Computed values

We ran DFT (PBEsol) on Ag2 Ba1 Ga1 (R-3m) and found that its DOS within ~0.2 eV of E$_{F}$ is 0.562 states/eV per atom, its avg. Fermi velocity v$_{F}$ is 5.575 10⁵ m/s, its modulus of rigidity (Hill average) is 18.50 GPa, its Young's modulus (Voigt–Reuss–Hill average) is 48.90 GPa, its elastic modulus C$_{11}$ is 93.40 GPa and its elastic modulus C$_{12}$ is 39.68 GPa.
When Pb5 Sn3 (P-43m) is calculated with MS1, the DOS within ~0.2 eV of E$_{F}$ is 0.181 states/eV per atom.
We ran SOGGA on MoSi2-type Au$_{2}$Al (I4/mmm) and found that its DOS within ~0.2 eV of E$_{F}$ is 0.238 states/eV per atom and its avg. Fermi velocity v$_{F}$ is 11.46 10⁵ m/s.
When C1 N1 Ti2 W2 (Imm2) is calculated with HSE06 hybrid DFT, the DOS within ~0.2 eV of E$_{F}$ is 0.502 states/eV per atom.
When Ir3 Ru3 W2 (P-6m2) is calculated with DFT-LDA, the DOS within ~0.2 eV of E$_{F}$ is 0.497 states/eV per atom.
We ran DFT-LDA on Au1 Ni1 Y1 Zn1 (R3m) (on the lattice of YNiCuZn) and found that its DOS within ~0.2 eV of E$_{F}$ is 0.526 states/eV per atom and its avg. Fermi velocity v$_{F}$ is 5.392 10⁵ m/s.
We ran HSE06 hybrid DFT on Cu2 Pd1 (C2/m) (+2.4% uniaxial strain along [100], other dimensions held) and found that its DOS within ~0.2 eV of E$_{F}$ is 0.216 states/eV per atom, its E$_{strained}$ − E$_{unstrained}$ is 4.646 meV atom⁻¹ and its uniaxial tensile stress (negative in compression) is 4.613 GPa.
When Co1 Ga2 (P4/mmm) (-1% biaxial strain in the (110) plane) is calculated with rev-vdW-DF2, the DOS within ~0.2 eV of E$_{F}$ is 0.548 states/eV per atom, the avg. Fermi velocity v$_{F}$ is 5.279 10⁵ m/s, the E$_{strained}$ − E$_{unstrained}$ is 2.218 meV atom⁻¹ and the mean in-plane normal stress in the tension-positive convention is -2.263 GPa.
When Mn1 Ni1 Ta1 Ti1 (F-43m) (+1% biaxial strain in the (001) plane) is calculated with GW (G0W0@PBE), the DOS within ~0.2 eV of E$_{F}$ is 1.220 states/eV per atom and the avg. Fermi velocity v$_{F}$ is 2.471 10⁵ m/s.
When Ni1 Pt5 Ti1 (P4/mmm) is calculated with HSE12, the DOS within ~0.2 eV of E$_{F}$ is 0.359 states/eV per atom, the spin polarization ratio near the Fermi energy is -32.90 % and the highest spin magnetic moment among all atomic sites is 1.518 μB.
We ran vdW-DF3-opt1 on Ag2HgSnSe2Te2 (Fmm2) and found that its DOS within ~0.2 eV of E$_{F}$ is 0.127 states/eV per atom.
When β-elemental tin (+0.5% uniaxial strain along [001]) is calculated with r²SCAN-L, the DOS within ~0.2 eV of E$_{F}$ is 0.485 states/eV per atom, the avg. Fermi velocity v$_{F}$ is 12.13 10⁵ m/s, the E$_{strained}$ − E$_{unstrained}$ is 0.112 meV atom⁻¹ and the uniaxial tensile stress (negative in compression) is 0.248 GPa.